Computed values

DFT-HSE06 gives a complex of a carbon interstitial and a magnesium-on-silicon substitution in 4H-silicon carbide (4H, Si(k) site, q = +1, S = 1/2, approx. Cs symmetry) a N↑ − N↓ summed over all C atoms of 0.79 electrons, a N↑ − N↓ summed over all Mg atoms of 0.02 electrons and a N↑ − N↓ summed over all Si atoms of 0.18 electrons.